Calculated properties

[HSE06] a Ga vacancy near the interface of Al2SiO5 on GaN(0001), 6.1 Å into the GaN from interface 1, the Ga face, (0001), of GaN against Al2SiO5, at a site bonded to 4 N (remark: one site in one model; shallow levels aren't counted; the defect moves or rebonds away from this site): charge state with minimum formation energy at the GaN VBM = 4 e, charge state with the lowest formation energy for EF at the CBM of GaN = -3 e
[HISS] N vacancy with added OH near the interface of Al2O3 on GaN(0001), 1.5 Å into the GaN from its (0001) gallium-face interface with Al2O3 (interface 1) (remark: one site in one model; shallow levels aren't counted; the passivant doesn't stay bonded at the defect): charge state with minimum formation energy at the GaN VBM = 2 e, charge state with the lowest formation energy for EF at the CBM of GaN = 0.00 e
[r2SCAN] P-for-Si substitution at a Si dangling bond with three N back-bonds near the interface of Si3N4 on polar GaN surfaces, a-Si3N4/GaN(000-1) N-face, interface 2, 5.1 Å into the a-Si3N4 (remark: one site in one model; shallow levels aren't counted): charge state with minimum formation energy at the GaN VBM = 1 e, charge state with the lowest formation energy for EF at the CBM of GaN = 0.00 e